According to DFT (PBEsol), Ba2Sr2PBr5 in Immm (remark: doubtful: the cell and its end members may not have kept one structure) has a Sr4PBr5–Ba4PBr5 mixing energy (C2/m endmembers as reference) of -12.90 meV atom⁻¹.
According to hybrid DFT (HSE06), BaSr3PBr5 in Imm2 (remark: doubtful: the cell and its end members may not have kept one structure) has a Sr4PBr5–Ba4PBr5 mixing energy (C2/m endmembers as reference) of 3.841 meV atom⁻¹.